| Formula | Space group | Case | Functional | Remark | Result |
|---|---|---|---|---|---|
| Ni₂Si (dinickel silicide) | Pnma | Y-for-Ni substitution (YNi), lowest-energy inequivalent site | PBEsol on r2SCAN geometries | not checked against measurements | Y impurity formation energy, referenced to bulk Y and bulk Ni 2.14 eV |
| amorphous indium zinc oxide (In:Zn = 2:1 in atomic ratio) with interstitial chlorine | - | mean value over the sites | HSE06 | a learned potential made the glass; not checked against measurements; a lower hop is often missed; one hop doesn't show how mobile it is | minimum Cl jump barrier, charge state -1 1.38 eV |
| Cl diffusion along the Si-terminated 3C-SiC(111)/Ir(111) coincidence interface | - | 4:3 surface unit cells, twist angle 30°, in-plane strain in SiC of 1.9% and 1.9% | r2SCAN | this method missed its lab check; an idealized interface | relative energy of substitutional Cl, referenced to the most stable Cl state there 0.56 eV; relative energy of the substitutional Cl–vacancy pair on Ir sites, referenced to the most stable Cl state there 0.00 eV |
| amorphous multicomponent oxide with In, Ga and Zn cations in a mole ratio of 3:2:1 | - | O atom (bonded to 2 In and 1 Ga at 1.89 to 2.15 Å), undefected host, quenched structure no. 6 | r2SCAN with semicore states | such values missed their lab check; a learned potential made the glass | ¹⁷O C_Q 5.45 MHz |